DFT results

* 2H-WSe2 in P63/mmc, P on Se's site next to a vacancy of W, 2H polytype, at the measured lattice, charge -1, Cs symmetry: r2SCAN meta-GGA (remark: the ground state's spin is unsure) P–Se bond length at the defect 2.329 Å, total magnetic moment (spin contribution) 2 μ_B